Computed values

InGa2P3 (P63mc) by DFT (PBEsol) → theoretical lowest direct band-gap energy E_dir 0.873 eV
ordered Ta0.5Nb0.5C (P-6m2) by DFT (PBE) → a-axis length 3.712 angstrom, unit-cell edge length c 4.425 angstrom, mass density 9.367 g cm⁻³, average nearest-neighbour interatomic distance 2.143 angstrom, d_min(C–first shell) 2.143 angstrom, longest C–X distance (X = first-shell neighbor) 2.213 angstrom
LaYGa2O6 (I-42m) by MACE-MPA-0 (machine-learned potential) → atomic volume 12 Å³/atom
Sr2HfTiO6 (P4/mcc) by DFT (PBEsol) → ΔE vs. I4/m order 10.62 meV/atom
ordered Sc0.5Al0.5N (P3m1), cell parameters taken from InAlN2 by DFT (r2SCAN) (remark: doubtful) → electron band mass 0.88 mₑ
beta′-CdAg by DFT (PBEsol) → DOS near EF (about ±0.2 eV) 0.249 states/eV per atom, mean magnitude of the group velocity on the Fermi surface 14.60 10⁵ m/s, isotropic shear modulus μ (Hill approximation) 21.42 GPa, VRH-averaged elastic modulus E 59.97 GPa, C11 103.8 GPa, C12 98.22 GPa
Ba2HfZrO6 (P4/mmm), cell parameters taken from Pb2HfZrO6 by AM05 → electron band mass 0.47 mₑ
IrPt2NiSi4 (Pm) by WC → DOS near EF (about ±0.2 eV) 0.246 states/eV per atom
C54 TiSi2 (Fddd), at p = 6 GPa by PET-MAD-S 1.6 (machine-learned potential) (remark: without LO-TO splitting) → highest optical phonon frequency at Γ 456 1/cm
NbAg (P4/mmm) by DFT (r2SCAN) → theoretical bandgap 0.0 eV
FeWS3Se (P3m1), at p = 1.5 GPa by rev-vdW-DF2 → magnetic moment per atom 0.3 μB/atom
Sc4YN5 (R-3m) by MACE-MPA-0 (machine-learned potential) → C44 147.3 GPa, Poisson's ratio (Hill) 0.175, polycrystalline P-wave velocity 9.091 km/s, polycrystalline shear wave velocity 5.703 km/s, Debye temperature (elastic) 812.4 K
Sr2AlBiO6 (Fm-3m), at p = 3 GPa by DFT (r2SCAN) (remark: doubtful) → orientationally averaged effective hole mass (harmonic average) 0.967 mₑ
Cd2HfZrO6 (P4/mmm) by SevenNet-0 (machine-learned potential) → C44 28.80 GPa
AlTaO4 (P-4m2) by DFT (r2SCAN) → formation energy from the elements -3.0 eV atom⁻¹
LaScGe (I4/mmm) by DFT (PBEsol) → lowest zone-centre optic mode frequency (negative when imaginary) 70.87 1/cm